ZnMg₂O₃ (Immm) (+2.4% shear strain between [010] and [100]) was studied in DD-RSH-CAM, where its calculated minimum direct energy gap equals 6.780 eV.

Sc₃GaN₃As (P3m1) was studied in HSE12s, where its calculated minimum direct energy gap equals 0.224 eV.

Within r²SCAN, AgNaF₆ (R3̄) is found to have a calculated minimum direct energy gap of 2.081 eV.

KNaSeO₄ (I4̄) was studied in HSE06, where its calculated minimum direct energy gap equals 5.877 eV.

TiZrGe₂O₈ (Immm) was studied in DD-RSH-CAM+SOC, where its calculated minimum direct energy gap equals 4.319 eV.

Within WC, half-Heusler YNiBi (F-43m) (at 2 GPa) is found to have a calculated minimum direct energy gap of 0.905 eV.

Within r²SCAN+D3(BJ), Sc₂O₃ (P6₃/mmc) is found to have a calculated minimum direct energy gap of 3.727 eV. When Sc2O3 (bixbyite, Ia-3) is measured, the band gap is 6.3 eV.

Within r²SCAN0, AgScBa₂O₄ (P4/mmm) is found to have a calculated minimum direct energy gap of 4.223 eV.

SiSn (R3m) was studied in HSE06, where its calculated minimum direct energy gap equals 1.016 eV.

Within HSE06, Hf2ZrGeO8 (C222) is found to have a calculated minimum direct energy gap of 5.688 eV.

CdMgTe₂ (I4̄2d) was studied in DD-RSH-CAM, where its calculated minimum direct energy gap equals 2.780 eV.

Sr2SeI2 (P-3m1) was studied in DD-PBE0, where its calculated minimum direct energy gap equals 5.230 eV.